DFT results

compound; symmetry; system; method; VBM depth below vacuum [eV]
(112̄0) CsScCdCl₆ surface; P312, #149; 10.0 Å thick film; MS-PBEl; 7.44